Computed values

Compound  Space group  System  Theory  Result
GaLiF3  #162  -  r2SCAN  volume 13.3 Å³/atom
Sb3AsO6  #1  -  derived from perturbation theory for the dielectric response (r2SCAN)  birefringence within the layers 0.185
lithium permanganate (LiMnO4)  #63  -  r2SCAN  density 2.93 g/cm³; energy above competing phases 146 meV/atom; cohesive energy 4.20 eV/atom
Be2MgN2  #164  -  r2SCAN  calculated least direct gap 5.83 eV
Zr2PdSeS3  #6  -  r2SCAN  energy of formation -1.47 eV/atom
K2MgTi5O12  Amm2  temperature: 300  Boltzmann equation in r2SCAN  mean lattice thermal conductivity in r2SCAN at 300 K 3.03 W/(m K); lattice thermal conductivity in its worst direction at 300 K by the Boltzmann equation in r2SCAN 0.96 W/(m K); ratio of the best direction's lattice thermal conductivity to the worst's at 300 K by the Boltzmann equation in r2SCAN 4.53; mean width of the phonons, as a share of their frequency, at 300 K by the Boltzmann equation in r2SCAN 3.6 %; share of the lattice thermal conductivity that is tunnelling between modes at 300 K by the Boltzmann equation in r2SCAN 19 %
LiCa2MnH6  Fm-3m  -  r2SCAN  highest vibration at Γ, without the longitudinal shift 1688 cm⁻¹; frequency of the strongest infrared line 1565 cm⁻¹; share of the strongest infrared line in the strength of all 60 %; strength of the strongest infrared line 4833 km/mol per formula unit; strength per volume of all the infrared lines 89.06 km/mol per Å³
CuLi2Si  #216  -  r2SCAN  ratio of the second-greatest to the greatest of the three principal plasma energies 1